Calculated properties

1. MnAu (C2/m), -0.5% biaxial strain in the (100) plane: rSCAN D(E) averaged from about 0.4 eV below to about 0.4 eV above EF 0.490 states/eV per atom, largest local magnetic moment (spin contribution) 3.977 Bohr magnetons [measured: unstrained MnAu (distorted CsCl type, P4/mmm): ordered moment 3.5 μB (for Mn)]
2. Pt5S7Se3 (P3m1), P3m1 order with 30% unlike pairs: r²SCAN+rVV10 D(E) averaged from about 0.4 eV below to about 0.4 eV above EF 0.130 states/eV per atom